DFT results

When the reaction Al(C2H5)Cl* → Al(C2H5)* + Cl* on Al/Cu-terminated η2-CuAl(001) (axes b < c < a) is calculated with optB88-vdW//rev-vdW-DF2 (remark: the same calculation in rev-vdW-DF2 missed its lab check), the E_a from the adsorbed reactant is 0.54 eV.
We ran ωB97M-V/SMD//B3LYP-D4 with no outer waters on the aqueous [Cu(C₆H₆NO₆)(H₂O)₂]⁻ ion (octahedral, doublet, ligand bound by 1 amine N and 3 carboxyl O; ligand, in any protonation state: nitrilotriacetate) and found that its lowest Cu–O(carboxyl) Wiberg bond index is 0.08, its highest WBI among the bonds from Cu to the ligand's carboxyl O atoms is 0.21, its Cu–N(amino) WBI is 0.22, its minimum copper–water Wiberg bond index is 0.05 and its highest Wiberg bond index (WBI) between Cu and a coordinated water molecule is 0.15.
We ran harmonic transition-state theory on RPBE//rev-vdW-DF2 on the reaction Ni(dmap)2* → Ni(CH3N(CH3)CH2C(CH3)O)(dmap)* + H* on Al/Ni-terminated NiAl(110) precovered with 1.8 CH3CH(CH2)CH3 per nm² (1.64 nm² cell, dmap: 1-dimethylamino-2-propoxide) (remark: the barrier may be far too high, as the path may not begin at the reactant's lowest pose; any barrier to entering the layer is left out; may be too fast, as any rise to the separated fragments isn't counted) and found that its log10 of the reactive sticking coefficient at 300 °C, neglecting site blocking by the layer is -19.4.
We ran rev-vdW-DF2 on subsurface fluorine occupying an interstitial position in Si-terminated ZrSi₂(021) (axes c < a < b, the most weakly bound atom of an adsorbed layer of 9.8 F atoms/nm² (6 per cell), with the others left on the surface, most stable site up to 2.58 Å deep) (remark: this method missed its lab check on pure metals; metastable, as a structure with a displaced host atom lies lower) and found that its energy relative to adsorbed F is 2.76 eV.
When Sn on Si's site next to Te on Si's site in diamond cubic Si [Fd-3m] (charge 0, atom: Te with 3 Si at 2.63 to 2.66 Å and 1 Sn at 2.85 Å, part of the defect) is calculated with r²SCAN ΔSCF (remark: such values missed their lab check, which had only other elements; one k-point can split like atoms by about 0.3 eV; less sure, as charge may have moved towards the hole), the ΔE_B(Te 3d) relative to Te_Si (q = +2) is -1.36 eV and the final-state contribution to the Te 3d core-level shift relative to Te on the Si site in charge state +2 is -0.18 eV.
We ran LDA on Ga,V-codoped polar orthorhombic HfO₂ (Pca2₁) with 9.38% Ga and 9.38% V on the cation sites (zero stress, single Hf₂₆Ga₃V₃O₆₄ SQS, single domain, axis 1 ∥ long axis, axis 3 ∥ P (fluorite reference)) (remark: not checked against measurements; functionals disagree widely) and found that its piezoelectric constant e33 is -1.75 C/m².
We ran HSE06 on r²SCAN geometries on an O atom (bonded to 3 In at 2.07 to 2.18 Å) in amorphous In2O3 (defect-free, quenched sample 5) (remark: such values missed their lab check; a learned potential made the glass) and found that its ¹⁷O C_Q is 5.37 MHz.
We ran r²SCAN+rVV10 on the reaction O(surface) + 1/2 S2(g) → S(surface) + 1/2 O2(g) on initially bare rutile TiO2(110), after replacing 5.2 O per nm² by S (surface unit cell of 1.15 nm²) (remark: not checked against measurements; sensitive to the slab's thickness) and found that its mean energy of reaction for building up this coverage from zero is 2.32 eV.
When the etch step (*N)2SiF2 + HF(g) → (*N)SiF3 + *NH (HF breaking the Si-N back bond; once the site has reacted with 1 HF) on amorphous Si3N4 with 4.3 NH2 and 4.3 NH per nm² (at the Si that starts bonded to F at 1.59, F at 1.61, N at 1.73 and N at 1.75 Å, whose 1.73 Å bond breaks, 1.16 nm² cell) is calculated with transition-state theory on RPBE//r²SCAN+rVV10 (remark: r2SCAN+rVV10 missed its lab check on barriers; a proton is already shared or passed in the adsorbed state; its edge-sharing tetrahedra may be unusually reactive; one patch of a glass that a learned potential made; one site of one small amorphous model; the surface is metastable, as it has a lower form), the log10 k (k in s⁻¹, reaction from the adsorbed state, 25 °C) is -12.5, the log10 k (k in s⁻¹, reaction from the adsorbed state, 250 °C) is -1.5 and the log10 k (k in s⁻¹, reaction from the adsorbed state, 600 °C) is 4.3.
We ran rev-vdW-DF2 on an ordered monolayer of the amine C10H6F17N (R-NH2 → RNH2*, R = 1H,1H,2H,2H-perfluorodecyl) on pristine (110) facet of Ta (molecular coverage 3.72 nm⁻², 2 per periodic cell) (remark: this kind of calculation missed its lab check; such tilts were far too large) and found that its mean tilt angle θ of the tails relative to the surface normal is 20.5 degrees.
We ran r²SCAN on r²SCAN+rVV10 geometries on a surface O atom (bonded to H and Hf, and to Hf of the adsorbate; donating an H bond to N; 0.1 Å above the adsorbate-free surface's top heavy atom) beside intact adsorbed Hf(NEt2)4 on OH-terminated m-HfO₂(1̄11) (terminal OH: 2.3 nm⁻², bridging OH: 2.3 nm⁻²) (adsorbate coverage of 0.57 per nm²) (remark: at best metastable, as a reacted form is lower) and found that its Bader charge on O in the ground state is -1.34 e and its Bader charge on core-ionised O, counting the hole's positive charge is -0.85 e.
We ran HSE06 on r²SCAN geometries on P-substituted β-Ga₂O₃ (C2/m, P on Ga sites, P/(P+Ga) = 8.33 at.%, 3.2×10²¹ cm⁻³) (r2SCAN cell dimensions of the dopant-free crystal, periodic neutral dopants on 4-coordinate sites with O ligands, local point group m, spin-orbit effects excluded) (remark: not checked against measurements; another form is close in energy, and other methods may prefer it) and found that its calculated gap between occupied and unoccupied bands of the doped supercell at the sampled k-points is 2.395 eV.
We ran r2SCAN on Mg on Sn's site in rutile SnO2 [P42/mnm] (net spin 3 μB at charge +1 and 2 μB at charge 0) (remark: the same atoms are lower as another defect; the spin is unsure; a lower electronic state was found; one charge would lose its carrier to a band; from an extrapolated curve; such values missed their lab check) and found that its Franck–Condon shift d_FC in charge state 0, from the geometry of charge state +1 is 0.37 eV and its HR factor, q = 0, starting at the q = +1 geometry is 9.2.
When a ferroelectric Pca2_1 Hf₀.₅Zr₀.₅O₂(001) film sandwiched between Ti-terminated TiN(111) electrodes under short-circuit conditions (8 cation planes thick, ordered alloy, rock-salt TiN strained to fit the film, single domain, polarization counted from cubic fluorite, with Ge in place of all the outermost cations at its top interface, at the top electrode) is calculated with LDA on r²SCAN+rVV10 geometries (remark: the same calculation in r2SCAN+rVV10 missed its lab check; an interface reacted; includes any change in the interface's bonding), the change in electron Schottky barrier height on polarization reversal (P away from minus toward the electrode) is 0.58 eV.
We ran RPBE//rev-vdW-DF2 on hfac ligand loss from Ir(hfac)(CO)₂* to give Ir(CO)₂* and hfac* on Ir(100) (hfac: hexafluoroacetylacetonate) (remark: this method puts whole depositions too far uphill) and found that its ΔE_r (each adsorbed species calculated separately) is -0.83 eV.
We ran r2SCAN on Fe on Ni's site in NiSi2 [Fm-3m] and found that its Bader charge on Fe is -0.80 e, its Fe site moment, m(Fe) is 0 μB and its d_min(Fe-Si) is 2.30 Å.
When an O atom (bonded to 3 Ga; to 3 Ga and 1 Zn without the defect; 3.59 Å from the defect) at an O vacancy with two H 2.2 and 4.7 Å away (charge +2; as one H on metal and a hydroxyl; the missing O was bonded to 2 In, 1 Ga and 1 Zn; the metals nearest to the vacant site are Zn at 2.0 Å, Ga at 2.1 Å, In at 2.5 Å, In at 2.9 Å and Ga at 3.2 Å) in a-In–Ga–Zn–O with cation ratio In:Ga:Zn = 1:2:1 is calculated with r2SCAN (remark: such values missed their lab check; a learned potential made the glass), the ¹⁷O C_Q is 3.78 MHz and the EFG tensor asymmetry is 0.67.
We ran LAK on r²SCAN geometries on an O atom (bonded to 3 Ga; 3.04 Å from the defect) at an O vacancy (charge 0; the missing O was bonded to 3 Ga; nearest metals Ga at 1.4 Å, Ga at 1.5 Å, Ga at 2.3 Å, Ga at 3.3 Å and Ga at 3.3 Å) in amorphous Ga₂O₃ (remark: such values missed their lab check; a learned potential made the glass) and found that its ¹⁷O C_Q is 5.18 MHz.
We ran LC-ωPBE-D3(BJ)/SMD//B3LYP-D4 on hydrolysis of the Si-O bond of a Si(C₂H₅)(CH₃)₂-OSiH₃ model cluster (silylated oxide or low-k film) under acidic attack by H₃O⁺ in aqueous solution (extra explicit H2O: 3, etchant: 1 mol/L, pathway: direct, no adduct) (remark: this method missed its lab check; the change with temperature is unreliable; probably too high, as the hydronium must stay beside the bond) and found that its log10 of the Eyring rate constant per bond (s⁻¹) at 80 °C and 1 M etchant is -3.6 and its log10 of the Eyring rate constant per bond (s⁻¹) at 160 °C and 1 M etchant is -2.1.
When single missing O atom in a stack of amorphous Ta₂O₅ between two TiN(001) electrodes with 5.2 further O atoms per nm² (interface 2, a-Ta₂O₅ side, 6.8 Å from the electrode's surface plane, site bonded to 2 Ta, 8.6×10¹³ /cm²) is calculated with HSE06 (remark: one site in one model), the q at E_F of the electrode is 2 e, the number of electrons transferred from the defect to the electrode (Bader) is 0.59 and the closest Ta-Ta approach across the vacancy is 3.78 Å.
We ran LAK on r²SCAN geometries on a Zn atom (bonded to 4 O; 3.01 Å from the defect) at interstitial H (charge -1; as a hydroxyl; nearest metals Zn at 2.3 Å, In at 2.6 Å, Ga at 2.8 Å, In at 2.9 Å and Zn at 3.0 Å) in a-In–Ga–Zn–O with cation ratio In:Ga:Zn = 5:1:3 (remark: such values missed their lab check; a learned potential made the glass; it may ionize in a larger cell; metals trap two of the electrons, and in HSE06 such forms are almost never as stable as charge +1) and found that its C_Q(⁶⁷Zn) is -20.3 MHz.
We ran r²SCAN-D4//ωB97X-D3(BJ) on the reactant complex of the gas-phase protolysis Rh(hfac)(CO)2 + HN(CH3)2 → Rh(N(CH3)2)(CO)2 + Hhfac (singlet; Hhfac: hexafluoroacetylacetone (enol), hfac: hexafluoroacetylacetonate) (remark: not checked against measurements) and found that its enthalpy relative to the separated reactants at 298 K is -42.8 kJ mol⁻¹.
We ran HSE06 on the N_O–V_Al complex in theta-Al₂O₃ (charge -1, spin 1/2, on the Al site with 4 O at a mean 1.77 Å and the O site with 3 Al at a mean 1.79 Å, about C1 symmetry, nucleus: O with 3 Al at 1.76 to 1.89 Å, 3.12 Å from the atom with the most spin) (remark: this charge is never the stable one) and found that its ¹⁷O HFC principal value A_ii (lowest in magnitude) is -1.64 MHz, its ¹⁷O principal hyperfine coupling constant (middle by magnitude) is -1.68 MHz, its principal component of A(¹⁷O) with the largest absolute value is -9.19 MHz and its core correction A_1c to the ¹⁷O Fermi-contact hyperfine coupling is 1.84 MHz.
We ran optB86b-vdW on r²SCAN geometries on the Rh_N defect in HfN [#225] (chemical potentials bounded by the elemental phases or spontaneous vacancy formation, competing compounds not considered) (remark: not checked against measurements) and found that its Rh impurity formation energy in the Hf-rich limit, referenced to bulk Rh is 2.75 eV and its Rh impurity formation energy in the N-rich limit, referenced to bulk Rh is 4.41 eV.